DFT results

compound & symmetry & system & theory & result \\
\hline
AlPt2MgSr & I-4m2 & on the lattice of CaMgPt2Al & r2SCAN+SOC & calculated E_gap 0.0 eV \\
CuCaTeF & P4/nmm & - & r²SCAN & cell length a 4.064 Å; c-axis lattice parameter 9.116 Å; mass density 5.520 g/cm³; avg. NN distance r_NN 2.513 Å \\
ordered Mg0.75Cd0.25O & Cmmm & - & HSE06 & calculated E_gap 4.0 eV \\
ordered WSe0.25Te1.75 & Cm & - & HSE06 & calculated direct gap E_g,dir 1.260 eV \\
PtMgLiP & F-43m & - & PET-MAD-S 1.6 (machine-learned potential) & longitudinal wave velocity of the polycrystalline aggregate 3.635 km/s; transverse elastic wave velocity in the polycrystal 0.872 km/s; θ_D from elastic constants 122.4 K \\
ZrHfS2Se2 & P2/m & - & r2SCAN+D3(BJ) & average volume per atom 24 Å³/atom \\
AgPtW & P4/nmm & +2.4% biaxial strain in the (001) plane & TM & average volume per atom 16 Å³/atom \\
AlBN2 & Pmn21 & at 12 GPa & WC & calculated E_gap 4.2 eV \\